Calculated properties

Compound; Theory; Remark; Work of separation [J m-2]
Tl(0001) (P63/mmc) grown on B6O(0001) (R-3m); r2SCAN+rVV10; this method failed a lab check: work of separation; 1.84